## trigonal ordered W0.5Mo0.5N (P3m1), (0001) biaxial strain, ε = -4.5%
PBE results
density of states N(E) averaged over approximately E_F ± 0.2 eV: 0.379 states/eV per atom
total energy per atom referenced to zero strain: 107.3 meV/atom
mean in-plane stress σ_∥ (positive = tensile): -40.18 GPa

## monoclinic CuCrHfSe4 (P2/m)
SCAN results
atomic volume: 20.4 Å^3/atom

## monoclinic Ta2WC3 (C2/m), under 10 GPa pressure
r2SCAN results
calculated band gap: 0.00 eV

## tetragonal Pb3SnRu2O9 (P4/mmm)
PBEsol results
density of states N(E) averaged over approximately E_F ± 0.4 eV: 0.386 states/eV per atom
spin polarization near the Fermi level: -15.31 %
maximum site-projected spin moment: 1.205 μB

## rock-salt lead(II) selenide, initial structure: R3m
r2SCAN+rVV10 results
relative energy E_rel (reference: Cmcm structure): -34.21 meV/atom

## monoclinic ordered Ta0.5Nb1.5CN (C2/m), (100) biaxial strain, ε = +4.5%
AM05 results
density of states N(E) averaged over approximately E_F ± 0.2 eV: 0.393 states/eV per atom
total energy per atom referenced to zero strain: 70.08 meV/atom
mean in-plane stress σ_∥ (positive = tensile): 21.92 GPa

## monoclinic Sr2RuNbO6 (C2/m), ε_[010] = -1%, uniaxial
SevenNet-0 (machine-learned potential) results
total energy per atom referenced to zero strain: 0.592 meV/atom
uniaxial stress σ (positive in tension): -1.472 GPa

## trigonal HfSnS4 (P3m1), +2.25% [1-100]/[11-20] shear strain
rev-vdW-DF2 results
m_e*: 0.56 mₑ

## HgZnSSe (R3m), +1% uniaxial strain along [0001]
PBEsol results
mean ε_trans: -0.306 %

## cubic cesium lead trifluoride, (001) biaxial strain, ε = +0.75%
PBE results
ρ_calc: 5.539 g/cm^3
mean nearest-neighbour distance: 2.659 Å
d_min(Cs–first shell): 3.472 Å
first-shell Cs bond distance (max.): 3.491 Å
out-of-plane strain normal to (001): -0.338 %
measured: unstrained CsPbF3 (Pm-3m): density 6 g/cm³

## monoclinic ordered As2Se0.5S0.5 (Pc)
LDA results
density of states N(E) averaged over approximately E_F ± 0.4 eV: 0.379 states/eV per atom

## trigonal PbSi7C8 (P3m1), ε_[0001] = -2%, uniaxial
PBE results
mean ε_trans: 0.240 %

## monoclinic ordered Ge2.5Sn0.5N4 (Pm)
mBJ results
remark: doubtful
orientationally averaged effective hole mass (harmonic average): 4.275 mₑ

## cubic SnPbS2 (Fd-3m)
PBEsol results
energy relative to the P4/mmm ordering: -2.776 meV/atom

## HfTiTe4, sheet
HSE06 results
remark: doubtful: this k-mesh is coarse for a metal
electron work function: 4.74 eV

## trigonal ordered Zn0.75Hg0.25Se0.25S0.25Te0.5 (P3m1)
MACE-MPA-0 (machine-learned potential) results
G_VRH: 15.13 GPa
polycrystalline Young's modulus (Hill): 40.60 GPa
stiffness matrix element C11: 60.40 GPa
stiffness matrix element C12: 34.64 GPa
stiffness matrix element C13: 27.73 GPa
stiffness matrix element C33: 85.02 GPa

## RuNiSi4 (R-3m), on the lattice of RuIrSi4
PBEsol results
density of states N(E) averaged over approximately E_F ± 0.2 eV: 0.452 states/eV per atom

## trigonal AlNO4 (P3121), +3% [0001]/[1-100] shear strain
PBEsol results
calculated band gap: 5.48 eV

## tetragonal SiWO5 (I4mm)
LDA+U results
calculated band gap: 1.55 eV

## In2PAs (P-4m2), +0.75% uniaxial strain along [001]
GFN1-xTB (tight binding) results
remark: without LO-TO splitting
top zone-centre optical mode: 325 cm^-1

## GeBi2SeTe3, two-dimensional crystal
rSCAN results
remark: doubtful
electron affinity (EA): 5.11 eV

## tetragonal Ca2LuTaO6 (P4/mmm)
PBE results
remark: doubtful
m_e*: 0.47 mₑ

## orthorhombic ordered Si0.5Ge0.5 (Iba2), (001) biaxial strain, ε = +2.4%
GFN1-xTB (tight binding) results
calculated band gap: 0.00 eV
measured: Si0.5Ge0.5 (alloy, amorphous): optical gap 1.43 eV (film, hydrogenated a-Si,Ge:H, about 50 at.% Ge, magnetron sputtered, Tauc plot)

## tetragonal CoNiGe4 (P4/nmm), at the lattice parameters of CoNiSi4
WC results
density of states N(E) averaged over approximately E_F ± 0.4 eV: 0.264 states/eV per atom